First-principles data

orthorhombic CaO₁₀P₂V₂ in Fdd2, temperature: 600 | hybrid DFT (HSE06) (remark: without scattering by spins) | lattice thermal conductivity in its best direction at 600 K by the Boltzmann equation in HSE06: 2.54 W/(m K) | mean lattice thermal conductivity with one isotope of each element at 600 K by the Boltzmann equation in HSE06: 2.09 W/(m K) | lattice thermal conductivity along a at 600 K by the Boltzmann equation in HSE06: 1.83 W/(m K) | lattice thermal conductivity along b at 600 K by the Boltzmann equation in HSE06: 1.91 W/(m K) | lattice thermal conductivity along c at 600 K by the Boltzmann equation in HSE06: 2.54 W/(m K)
orthorhombic CrO₃Y, temperature: 600 | hybrid DFT (HSE06) (remark: without scattering by spins) | lattice thermal conductivity in its best direction at 600 K by the Boltzmann equation in HSE06: 4.65 W/(m K) | mean lattice thermal conductivity with one isotope of each element at 600 K by the Boltzmann equation in HSE06: 4.60 W/(m K) | lattice thermal conductivity along a at 600 K by the Boltzmann equation in HSE06: 4.61 W/(m K) | lattice thermal conductivity along b at 600 K by the Boltzmann equation in HSE06: 4.52 W/(m K) | lattice thermal conductivity along c at 600 K by the Boltzmann equation in HSE06: 4.65 W/(m K)